Simulation summary

Task: estimate the DFT (r2SCAN) result for a neutral Ti-on-Ga antisite (next to 1 Cu, 3 Ga and 7 Ti) in Ti3CuGa3 (C2/m) (42-atom cell, from the pure elements).
Answer: ΔEf 1.48 eV

Q: What does hybrid DFT (HSE06) give for a neutral carbon-site vacancy (site 6 of 7) in Sn₂Si₆C₇Ge (R3m) (relative to the pure elements, supercell of 48 atoms) (remark: doubtful: it includes the strain energy of another functional's geometry)?
A: The ΔEf is 3.79 eV.

Task: estimate the DFT (r2SCAN) result for MgLiCl₂Br (0 1 0) (P2₁/m) (5.6 Å thick layer).
Answer: surface energy γ 0.30 J/m^2

Q: What does DFT (r2SCAN) give for PdRh (0001) (P-3m1) (8.9 Å thick layer)?
A: The surface energy γ is 1.34 J/m^2.